Computed values

## Li4OCl2 [I4/mmm]
r2SCAN results
electron band mass: 0.56 m₀

## monoclinic MnGe₂Cl₆ [#12]
r2SCAN + spin-orbit coupling results
magnetic anisotropy constant K: 0.021 MJ/m³
magnetocrystalline anisotropy (MCA): 0.028 meV per magnetic atom

## monoclinic GaSr₂Ge₆ [#12]
r2SCAN results
Ge 4p PDOS per atom integrated over occupied states: 2.9
Ge 4p-band center vs. E_F (occupied states): -3.00 eV

## tetragonal Ga₂Rh₄NiCo [#123]
r2SCAN results
logarithmic volume derivative of the magnetic moment: 0.31
bulk modulus: 219 GPa

## tetragonal SnAu₄Sr₂Si₃ [#115]
r2SCAN results
Im ε_inter at ħω = 0.5 eV: 70
Im ε_inter at ħω = 0.75 eV: 26
Im ε_inter at ħω = 1 eV: 15
Im ε_inter at ħω = 1.25 eV: 15
Im ε_inter at ħω = 1.5 eV: 19
Im ε_inter at ħω = 2 eV: 11

## rhombohedral Rh₂BiCaO₆ [#146]
r2SCAN results
volume magnetization μ_0M: 0.070 T
spin polarisation at the Fermi level: 22 %

## LaMgSn [P63/mmc]
r2SCAN results
mean atomic volume: 28 A^3/atom

## orthorhombic BiMgSr₂Sb [#36]
r2SCAN+rVV10 results
E above hull: 1 meV/atom
atomisation energy per atom: 3.25 eV atom⁻¹
volumetric mass density: 5.08 g cm⁻³
formation enthalpy with spin-orbit coupling: -1.032 eV atom⁻¹

## monoclinic ScBiS₂ [#15]
r2SCAN+rVV10 results
Sc quadrupolar coupling constant C_Q (absolute value): 3.86 MHz
highest zero-field quadrupole resonance frequency of the Sc nuclei: 0.810 MHz
sulfur electric field gradient (V_zz): 5.84 ×10²¹ V/m²
asymmetry parameter η of the S EFG tensor: 0.03
S quadrupolar coupling constant C_Q (absolute value): 9.80 MHz
highest zero-field quadrupole resonance frequency of the S nuclei: 4.90 MHz

## orthorhombic SrBaSi [#62]
r2SCAN results
density of states effective mass for electrons: 0.22 m₀
conduction-band effective DOS at 300 K: 2.6e+18 cm^-3
E_CB2 − E_CB1: 0.58 eV
effective mass of holes: 0.25 m₀
hole density-of-states effective mass: 0.47 m₀
valence-band effective DOS at 300 K: 8.1e+18 cm^-3

## orthorhombic Ga₅Co₆Sc [#65]
r2SCAN results
mean atoms-in-molecules (AIM) charge on Sc: 1.44 e
mean atoms-in-molecules (AIM) charge on Co: -0.41 e
mean atoms-in-molecules (AIM) charge on Ga: 0.20 e

## triclinic C₁₃H₁₀BrNO₂ [#2]
r2SCAN+rVV10 results
shortest C–H distance: 1.08 Å
shortest C–N distance: 1.16 Å
shortest C–O distance: 1.22 Å
nearest-neighbour C–C distance: 1.38 Å
shortest C–Br distance: 1.90 Å

## monoclinic IrCdNa₂Cl₈ [#10]
HSE06 results
calculated direct gap E_g^dir: 1.28 eV

## rhombohedral AlZnSbTe [#160]
r2SCAN+rVV10 results
pressure derivative of the band gap: 58.3 meV/GPa
calculated band-gap deformation potential dE_g/d ln V: -3.15 eV
calculated dE_g^dir/d ln V: -3.15 eV
bulk modulus: 53.9 GPa

## tetragonal Rh₄WMg₃ [#123]
r2SCAN results
avg. Bader vol. (Mg): 5.0 Å³
avg. Bader vol. (W): 14.4 Å³
avg. Bader vol. (Rh): 21.9 Å³

## Ta2RuPd [P4/mmm]
r2SCAN results
CIE 1976 lightness: 81
a*: -2
CIELAB b*: 2
metric chroma C*_ab: 2

## orthorhombic AlScCa₂S₅ [#36]
r2SCAN results
modulus of elasticity in shear: 30.0 GPa
Young's modulus E: 75.2 GPa
Poisson ratio: 0.25
volumetric mass density: 2.73 g cm⁻³
bulk modulus: 49.0 GPa
A_U: 1.1

## orthorhombic Zn₅Mn [#65]
r2SCAN results
Mn 3d contribution to N(E_F) in states per eV per Mn atom: 0.66
Zn 3d contribution to N(E_F) in states per eV per Zn atom: 0.008

## tetragonal Cu₂SrSb₂O₄Se₂ [#139], Sb-121 Moessbauer spectrometry
r2SCAN+rVV10 results
Sb IS vs. InSb: -2.33 mm/s
eQV_zz(Sb): 8.49 mm/s
antimony electric field gradient (V_zz): -19.4 ×10²¹ V/m²
asymmetry parameter η of the Sb EFG tensor: 0.00

## rhombohedral CrMnTe₃ [#148]
r2SCAN+rVV10 results
elastic stiffness constant C11: 91.9 GPa
elastic stiffness constant C12: 38.1 GPa
elastic stiffness constant C13: 45.0 GPa
elastic stiffness constant C33: 72.6 GPa
elastic stiffness constant C44: 26.6 GPa
elastic stiffness constant C14: -2.5 GPa

## BaPb2Te3 [Immm]
r2SCAN + spin-orbit coupling results
r2SCAN gap with SOC: 0.77 eV

## filled skutterudite Fe₄EuSb₁₂
r2SCAN results
elastic stiffness constant C11: 176 GPa
elastic stiffness constant C12: 22.2 GPa
elastic stiffness constant C44: 46.0 GPa

## monoclinic ThTl₂Se₃ [#12]
r2SCAN+rVV10 results
mean atomic volume: 31 A^3/atom

## KNpSn2Cl8 [P-1]
r2SCAN+U results
neptunium site moment: 3.71 μB